Computed values

Crystal & Symmetry & experiment & Theory & Result \\
\hline
Hf2 Ti1 Zn5 & I4/mmm, no. 139 & - & r2SCAN meta-GGA & real part ε$_{1}$ of the complex permittivity for 633 nm light -1.6; Im(ε) at 633 nm 24 \\
Cu1 Pd2 Y8 & C2/m, no. 12 & - & r2SCAN meta-GGA & magnetic polarization J 0.019 T; spin polarization at the Fermi level -7 % \\
Ag1 Ga2 Sc3 & P4/mmm, no. 123 & - & r2SCAN meta-GGA & imaginary part of the dielectric constant due to interband transitions at 3 eV 14; imaginary part of the dielectric constant due to interband transitions at 5 eV 8.3 \\
O4 W1 Y1 & Cmmm, no. 65 & - & r2SCAN+U & magnetization M 0.0 μ_B/atom \\
Ag2 Al4 Y3 & C2/m, no. 12 & - & r2SCAN meta-GGA & single-crystal elastic constant C44 57.6 GPa; single-crystal elastic constant C55 42.9 GPa; single-crystal elastic constant C66 57.1 GPa; single-crystal elastic constant C15 -12.3 GPa; single-crystal elastic constant C25 0.7 GPa; single-crystal elastic constant C35 -15.8 GPa \\
Co2 Ga5 Y4 & P2/m, no. 10 & - & r2SCAN meta-GGA & average Bader volume per Y atom 16.0 Å³; average Bader volume per Co atom 19.0 Å³; average Bader volume per Ga atom 24.3 Å³ \\
Al3 La2 Sn1 Zn4 & P$\bar{4}$m2, no. 115 & - & r2SCAN meta-GGA & single-crystal elastic constant C11 120 GPa; single-crystal elastic constant C12 39.5 GPa; single-crystal elastic constant C13 57.2 GPa; single-crystal elastic constant C33 118 GPa; single-crystal elastic constant C44 41.3 GPa; single-crystal elastic constant C66 48.5 GPa \\
Cl5 Mo1 O1 Rb2 & I4mm, no. 107 & - & r2SCAN+U+rVV10 & volume 26 Å^3/atom \\
As2 Po4 Sn1 & R$\bar{3}$m, no. 166 & - & r2SCAN+rVV10 & N_4s(E$_{F}$) of As in states/(eV·As atom) 0.003; N_4p(E$_{F}$) of As in states/(eV·As atom) 0.045; N_5s(E$_{F}$) of Sn in states/(eV·Sn atom) 0.021; N_5p(E$_{F}$) of Sn in states/(eV·Sn atom) 0.031; N_6p(E$_{F}$) of Po in states/(eV·Po atom) 0.045 \\
O6 U1 V2 & P$\bar{3}$1m, no. 162 & - & r2SCAN+U & B/G ratio 2.75; longitudinal sound velocity 6.70 km s⁻¹; transverse speed of sound 3.31 km s⁻¹; average sound velocity 3.72 km s⁻¹; θ$_{D}$ 492 K; glass limit of κ$_{lat}$ 1.5 W/m·K \\
Ga1 S5 Sn1 Sr2 & Cmc2$_{1}$, no. 36 & - & r2SCAN meta-GGA & average Bader volume per Sr atom 18.8 Å³; average Bader volume per Ga atom 12.4 Å³; average Bader volume per Sn atom 18.3 Å³; average Bader volume per S atom 29.3 Å³ \\
C$_{6}$H$_{12}$O$_{2}$N$_{2}$ & P$\bar{1}$, no. 2 & - & r2SCAN+rVV10 & electron m* at 15° relative to [1$\bar{1}$0] 0.69 m_e; electron m* at 12° relative to [111] 1.1 m_e; electron m* at 21° relative to [11$\bar{1}$] 4.5 m_e \\
F6 Ra1 Tc1 & R$\bar{3}$m, no. 166 & - & r2SCAN shifted to the HSE06 gap & static refractive index n(0) 1.60; optical dielectric constant 2.55; refractive index at a wavelength of 589 nm 1.61; static electronic birefringence 0.017; birefringence (λ = 589 nm) 0.018; Abbe number (ν$_{d}$) 60 \\
C$_{16}$H$_{12}$CuN$_{4}$O$_{4}$ & C2/c, no. 15 & - & r2SCAN+rVV10 & electron effective mass 14.00 m_e \\
Pt2 Rb1 Te3 & R$\bar{3}$m, no. 166 & - & r2SCAN+rVV10 & volume 31 Å^3/atom \\
B1 Co14 La2 & P4$_{2}$/mnm, no. 136 & saturation magnetisation 0.74 T (powder, 300 K) & r2SCAN meta-GGA & magnetic polarization J 1.17 T; spin polarization at the Fermi level -56 % \\